First-principles data

hexagonal SnAc3LiS7 (space group No. 173)
functional: r²SCANh
formation energy: -2.00 eV atom⁻¹